Simulation summary

When a stack of α-In2Se3-type In2S3 (fourfold side up), α-In2Se3-type In2S3 (fourfold side down) and α-In2Se3-type In2S3 (fourfold side down) (bottom to top) in AcBbA BcCaB CaAbC stacking (stacking listed bottom to top, anions in uppercase) is calculated with LDA (remark: not checked against measurements; rough, as the gap is nearly or fully closed), the ΔV (top vacuum − bottom vacuum) is -1094.6 mV and the vertical electric polarisation P_2D (upwards taken as positive) is -9.692 pC/m.
We ran rev-vdW-DF2 on the reaction C5H6* → C5H5* + H* on the Rh(111) surface (remark: this method missed its lab check) and found that its transition-state energy relative to the adsorbed reactant is 0.27 eV and its E_TS − E(gas-phase reactant) is -2.02 eV.
We ran r²SCAN+rVV10 on polar orthorhombic (Pca21) Hf0.5Zr0.5O2 with Y on 6.25% of the cation sites and compensating vacancies on 1.56% of the O sites (fully relaxed Hf15Zr15Y2O63 supercell, one special quasi-random structure) and found that its mean Y charge state from Bader partitioning, positive for electron loss is 2.24 e, its mean Hf charge state from Bader partitioning, positive for electron loss is 2.73 e, its mean Zr charge state from Bader partitioning, positive for electron loss is 2.69 e and its mean O charge state from Bader partitioning, positive for electron loss is -1.36 e.
We ran r²SCAN on a Ga atom (bonded to 4 O; 3.96 Å from the defect) at interstitial H (charge -1; as a hydroxyl; nearest metals Zn at 2.3 Å, Zn at 2.3 Å, Zn at 2.5 Å, In at 2.7 Å and In at 3.1 Å) in amorphous In-Ga-Zn oxide (In:Ga:Zn = 4:2:3) (remark: such values missed their lab check; a learned potential made the glass; it may ionize in a larger cell; metals trap two of the electrons, and in HSE06 such forms are almost never as stable as charge +1) and found that its ⁷¹Ga quadrupolar coupling constant C_Q is 21.0 MHz and its EFG asymmetry parameter η is 0.63.
When 3C-SiC (F-43m) with Te on 0.926% of the Si sites (4.5×10²⁰ cm⁻³) (periodic array of neutral dopants, at the undoped r2SCAN lattice, no spin-orbit coupling) is calculated with TASK on r²SCAN geometries (remark: not checked against measurements), the VBM shift upon doping, with host-core alignment is -0.027 eV, the retained spectral weight at the valence band maximum (VBM) is 99 %, the proportion of the VBM wavefunction residing on Te is 0.1 %, the change in CBM energy due to doping, with the host atom cores as reference is -0.111 eV, the Bloch spectral weight of the CB edge is 98 % and the proportion of the CBM wavefunction residing on Te is 6.1 %.
When the reaction cyclo[CH(CH(CH3)2)CH2CH2CH(CH3)CH2CH2]* → cyclo[C(CH(CH3)2)CH2CH2CH(CH3)CH2CH2]* + H* on Ru(10-15) is calculated with harmonic transition-state theory on RPBE//rev-vdW-DF2 (remark: the reactant is unbound in this method, so this means little), the lg(k_fwd/s⁻¹) at 200 °C is 4.0, the lg(k_fwd/s⁻¹) at 300 °C is 5.5 and the lg(k_fwd/s⁻¹) at 400 °C is 6.6.
We ran PBE0-D3(BJ)//ωB97X-D3(BJ) on the unimolecular decomposition of MoHCl3(g) to MoHCl2(g) and Cl(g) (remark: not checked against measurements) and found that its bond dissociation energy (BDE) at 0 K is 3.88 eV.
We ran HSE06-D3//r²SCAN+rVV10 on MgCp2 adsorbed on Si(111), with one CH3 on each top Si atom (coverage 0.87 per nm², intact) (remark: not checked against measurements) and found that its adsorption energy, negative when adsorption is favourable is -0.40 eV.
We ran r²SCAN on bcc Mo Σ5 (001) twist grain boundary containing C (areal solute density 1/0.99 nm⁻²) (remark: not checked against measurements) and found that its E_FS^seg (interstitial site in bulk Mo, solute unmoved by the cleavage, negative = binding) is -2.74 eV.
We ran optB88-vdW//rev-vdW-DF2 on molybdenum tribromide (MoBr3) (P63/mcm) (remark: not checked against measurements; has imaginary modes; open d shells are described poorly without a U) and found that its Gibbs free energy of formation at 200 °C from solid Mo and Br2 gas at 1 bar (harmonic approximation) is -0.567 eV atom⁻¹, its Gibbs free energy of formation at 300 °C from solid Mo and Br2 gas at 1 bar (harmonic approximation) is -0.510 eV atom⁻¹ and its Gibbs free energy of formation at 400 °C from solid Mo and Br2 gas at 1 bar (harmonic approximation) is -0.453 eV atom⁻¹.
When H trapped at a vacancy of Si in RhSi (Pnma) (H next to 3 Rh, including the vacancy's formation, H taken from H2 gas, removed Si referred to the pure element) is calculated with r²SCAN+rVV10 on rescaled r²SCAN geometries (remark: not checked against measurements), the energy of solution ΔE_sol (ZPE not included) is 2.66 eV and the solution energy E_sol with r²SCAN ZPE is 2.68 eV.
We ran r²SCAN on pentatitanium trisilicide (Ti5Si3) (P63/mcm) (crystal structure from r2SCAN) and found that its product of bulk resistivity and electron mean free path for current along a, with constant mean free path is 27.0 ×10⁻¹⁶ Ω m², its ρ₀λ product along c (constant mean free path approximation) is 16.2 ×10⁻¹⁶ Ω m² and its ρ×λ figure of merit (constant mean free path, from the isotropic average of the conductivity tensor) is 22.1 ×10⁻¹⁶ Ω m².
When a free-standing (111) film of 4 cation layers cut from rhombohedral (R3) HfO2 (indexed on a 5.1 × 5.1 × 5.1 Å cell, bare, faces named by its polarization as cut) is calculated with one-shot HSE06 on r²SCAN+rVV10 orbitals and geometries (remark: not checked against measurements; the film left that phase as it relaxed, and what it became depends on the search; the k-mesh can miss a band edge), the ionisation potential at the positive polar surface is 6.23 eV, the ionization potential of the negatively polarized surface is 8.03 eV, the E_vac − E_CBM at the positive polar face is 1.71 eV, the EA of the negatively polarized surface is 3.51 eV and the computed VBM–CBM gap (counting any surface states) is 4.52 eV.
When a C atom (in C2H5Zn; bonded to 3 H and C) of the adsorbed product of the step O-H* + ZnEt2 → O-ZnEt* + C2H6 on hydroxylated α-Al2O3(0001) slab carrying 15.3 bridging OH groups per square nanometer of surface (surface coverage 0.73 nm⁻²) is calculated with PBEsol ΔSCF on r²SCAN+rVV10 geometries (remark: its lab check passed, but had no case like this; the product may have lower forms), the BE(C 1s) relative to E_vac of the surface prior to adsorption (single-line experimental calibration) is 288.99 eV.
We ran r²SCAN on a Zn atom (neighbours O at 1.89, 1.95 and 2.01 Å; H at 1.64 Å; nearest metal Zn at 3.06 Å; 1.64 Å from the defect) at interstitial H (charge -1; as H on metal; nearest metals Zn at 1.6 Å, Zn at 1.8 Å, Zn at 1.9 Å, Zn at 3.3 Å and Zn at 3.4 Å) in amorphous Ga-Zn-O with Ga:Zn = 1:5 (remark: such values missed their lab check; a learned potential made the glass; usually not the lowest form at this charge) and found that its C_Q(⁶⁷Zn) is 15.7 MHz and its EFG asymmetry parameter η is 0.83.
When an O atom (bonded to 1 Ga and 2 Zn; to 1 Ga and 3 Zn without the defect; 2.82 Å from the defect) at interstitial H (charge -1; as H on metal; nearest metals Ga at 1.5 Å, Zn at 2.2 Å, Zn at 2.3 Å, Zn at 2.9 Å and Zn at 3.4 Å) in amorphous Ga-Zn-O with Ga:Zn = 1:2 is calculated with r²SCAN (remark: such values missed their lab check; a learned potential made the glass; usually not the lowest form at this charge), the ¹⁷O quadrupolar coupling constant C_Q is 4.56 MHz and the EFG asymmetry parameter η is 0.17.
When the reaction O-H* + Hf(NEtMe)4 → O-Hf(NEtMe)3* + HNEtMe (Hf(NEtMe)4 = tetrakis(ethylmethylamido)hafnium) at a full inhibitor layer of butylphosphonic acid (bound by BuPO3H2 + OH* → PC4H10O3* + H2O; 3.4 per nm²) on amorphous SiO2 with 4.1 OH per 100 Å² of surface (surface cell area 1.45 nm²) is calculated with ωB97M-V//r²SCAN+rVV10 (remark: not checked against measurements; from a constrained structure, not a true saddle; one patch of a glass that a learned potential made; the slab has a lower form), the energy of the transition state with respect to the separated reactants is 3.68 eV and the energy barrier with respect to the adsorbed state is 4.80 eV.
We ran RPBE//r²SCAN+rVV10 on F/InP(110) with 2.7 F atoms nm⁻² adsorbed on the originally clean surface (1.47 nm² supercell) (remark: a rebuilt layer, which a real surface needn't reach; r2SCAN+rVV10 missed its lab check on level shifts) and found that its modification-induced vacuum level shift, measured against the potential deep inside the slab is -0.02 eV.
We ran r²SCAN on an In atom (bonded to 6 O; 3.72 Å from the defect) at interstitial H (charge -1; as H on metal; nearest metals In at 1.9 Å, In at 1.9 Å, Zn at 2.8 Å, Zn at 2.9 Å and In at 3.1 Å) in amorphous In-Zn-O with In:Zn = 5:1 (remark: such values missed their lab check, which had only other elements; a learned potential made the glass; usually not the lowest form at this charge; includes a lasting rearrangement of the glass) and found that its quadrupole coupling constant C_Q of ¹¹⁵In is 194 MHz and its EFG asymmetry parameter η is 0.17.
We ran LDA on Hf0.5Zr0.5O2:Ti (6.25 cat%) in the monoclinic P21/c phase (ε_xx = ε_yy = +2% referred to the polar phase's (001) plane, this phase's own lowest-energy orientation, one SQS realization, Hf15Zr15Ti2O64) (remark: not checked against measurements) and found that its relative energy (polar Pca2_1 film = 0) is -77.8 meV per formula unit.
We ran rev-vdW-DF2 on Ni(tmeda)Cl2 adsorbed on Si-terminated NiSi2(111) (tmeda: tetramethylethylenediamine) (remark: this method missed its lab check on binding energies; some starts fell apart, so it may be short-lived) and found that its Gibbs adsorption energy within the harmonic approximation at 200 °C and 10 Pa is -0.30 eV, its Gibbs adsorption energy within the harmonic approximation at 300 °C and 10 Pa is -0.04 eV and its Gibbs adsorption energy within the harmonic approximation at 400 °C and 10 Pa is 0.22 eV.
We ran harmonic transition-state theory on RPBE//rev-vdW-DF2 on the surface reaction HCl* + O* → OH* + Cl* on the Si-terminated NbSi2(10-12) surface (remark: the surface itself rearranges) and found that its log10 of the forward rate constant in s⁻¹ at 200 °C, per site at unit coverages is 9.3, its log10 of the forward rate constant in s⁻¹ at 300 °C, per site at unit coverages is 9.7, its log10 of the forward rate constant in s⁻¹ at 400 °C, per site at unit coverages is 10.0 and its 300 °C reverse rate constant per site at unit coverages, log10(k/s⁻¹) is 4.5.
We ran PBE0-D3(BJ) on the gas-phase reaction ZrCl4(NHMe2) → ZrCl4 + HNMe2 and found that its interatomic distance from zirconium to the nitrogen atom of the leaving ligand in the reactant is 2.447 angstrom, its total Wiberg-Mayer bond order to the leaving ligand is 0.31, its relaxed force constant of the cleaved bond, before cleavage is 79 N/m, its Q_Bader(L), L = leaving ligand, reactant geometry is 0.08 e and its ΔE_elec for dissociation into unrelaxed fragments is 147 kJ mol⁻¹.
We ran r²SCAN ΔSCF on r²SCAN+rVV10 geometries on an N atom (in C2H6N; bonded to 2 C, and to Al and Ru of the surface) of reacted Sn(NMe2)4 (split into C6H18N3Sn (on Al and Ru) and C2H6N (on Al and Ru)) on pristine RuAl(110) (surface coverage 1.00 nm⁻²) (remark: not checked against measurements; other products may be lower) and found that its N 1s core-electron binding energy shift (ΔCEBE) relative to N attached to 2 C and one Sn in gaseous TDMASn, corrected by adding the work function of the surface without adsorbates is -0.46 eV, its ΔE_B(N 1s), initial-state part (vs. N bound to 2 C and Sn in gas-phase Sn(NMe2)4, adsorbate-free surface WF added) is 1.80 eV and its final-state (screening) part of the N 1s shift (relative to N bonded to 2 C and Sn in gaseous Sn(NMe2)4, after adding the adsorbate-free surface's work function) is -2.26 eV.